Simulation summary

Compound; Symmetry; Theory; Result
C12H11BrO2; P21; r²SCAN+rVV10; "average Bader volume per C atom 9.8 Å^3; average Bader volume per H atom 6.3 Å^3; average Bader volume per O atom 16.9 Å^3; average Bader volume per Br atom 35.2 Å^3"
WNi2Ir; Pmmn; r2SCAN; "average Bader volume per W atom 12.9 Å^3; average Bader volume per Ni atom 10.5 Å^3; average Bader volume per Ir atom 16.6 Å^3"
GaIrS; Pmn21; r2SCAN; "average Bader volume per Ga atom 13.8 Å^3; average Bader volume per Ir atom 18.3 Å^3; average Bader volume per S atom 16.8 Å^3"
Pr3Mn4Sn4; Immm; r2SCAN; "average Bader volume per Pr atom 22.8 Å^3; average Bader volume per Mn atom 17.5 Å^3; average Bader volume per Sn atom 31.8 Å^3"
VCoNi2; I-4m2; r2SCAN; "average Bader volume per V atom 9.2 Å^3; average Bader volume per Co atom 11.5 Å^3; average Bader volume per Ni atom 11.6 Å^3"
Y2TiPt3Si4; P-4m2; r2SCAN; "average Bader volume per Y atom 15.1 Å^3; average Bader volume per Ti atom 10.9 Å^3; average Bader volume per Pt atom 25.5 Å^3; average Bader volume per Si atom 14.2 Å^3"
CuAg4Ga7; P-3m1; r2SCAN; "average Bader volume per Cu atom 14.0 Å^3; average Bader volume per Ag atom 17.8 Å^3; average Bader volume per Ga atom 16.2 Å^3"
Cs3Ga3V4O16; P-1; r2SCAN; "average Bader volume per Cs atom 35.0 Å^3; average Bader volume per Ga atom 7.1 Å^3; average Bader volume per V atom 7.7 Å^3; average Bader volume per O atom 16.3 Å^3"
Co4ZnGa11; P2/m; r2SCAN; "average Bader volume per Co atom 13.0 Å^3; average Bader volume per Zn atom 14.3 Å^3; average Bader volume per Ga atom 16.1 Å^3"
NaBe2InF8; C2/m; r2SCAN; "average Bader volume per Na atom 9.1 Å^3; average Bader volume per Be atom 1.3 Å^3; average Bader volume per In atom 11.0 Å^3; average Bader volume per F atom 16.0 Å^3"
Pt3Si; Pnma; r2SCAN; "average Bader volume per Pt atom 17.3 Å^3; average Bader volume per Si atom 7.3 Å^3"
Y5Ni2Au; I4/mcm; r2SCAN; "average Bader volume per Y atom 18.8 Å^3; average Bader volume per Ni atom 26.9 Å^3; average Bader volume per Au atom 39.9 Å^3"